Simulation summary

CaZnSi2N4 (I-4) by r2SCAN -> mean electron mass 0.35 m_e
LiPbSeI (R3m) by rMS-RPBEl -> mean electron mass 0.36 m_e
ZnAl2SnN4 (I-4) by PBEsol -> mean electron mass 0.20 m_e
MgGeTe2 (R-3m) by GLLB-SC (remark: doubtful) -> mean electron mass 0.22 m_e
MgLa2O4 (Imma) by PBEsol -> mean electron mass 0.47 m_e
Li2HgBr2I2 (P1) by r2SCAN -> mean electron mass 0.51 m_e
LaLuCu2O2Te2 (P4mm) by r2SCAN -> mean electron mass 1.30 m_e
In3Al4P4As3 (R3m) by r2SCAN -> mean electron mass 0.36 m_e
ZnAlPSe (R3m) by PBEsol (remark: doubtful) -> mean electron mass 0.14 m_e
ZnSbO2F (P2_1/m) by MS-PBEl -> mean electron mass 0.65 m_e
MgZn4Se4Te (Imm2) by TM -> mean electron mass 0.13 m_e
Hf3SnS8 (P2) by MS-B86bl -> mean electron mass 0.65 m_e
ordered GaP0.2As0.8 (I-4m2) by LDA -> mean electron mass 0.03 m_e
Y2Se3 (yttrium(III) selenide) (C2/c) by r2SCAN (remark: doubtful) -> mean electron mass 0.40 m_e
BaInSiH (P3m1) by PBEsol+SOC -> mean electron mass 0.31 m_e
Na2Be2PAs (P-6m2) by PBEsol -> mean electron mass 0.52 m_e
Ga5Al2PAs6 (R3m) by HISS+SOC (remark: doubtful) -> mean electron mass 0.21 m_e
Al5PAs4 (I-4m2) by r2SCAN (remark: doubtful) -> mean electron mass 0.32 m_e
Al2SSe2 (Imm2) by HLE17 -> mean electron mass 0.31 m_e
Sr3SeO6 (R-3) by TM -> mean electron mass 0.51 m_e
MgCd3Te3S (Cm) by r2SCAN -> mean electron mass 0.14 m_e
K2Au2Se3S (Amm2) by PBEsol -> mean electron mass 0.68 m_e
Sr3ZnN2O (P4/mmm) by LDA -> mean electron mass 0.30 m_e
In2Ga2SeS2Te (Cm) by r²SCAN+D3(BJ) -> mean electron mass 0.17 m_e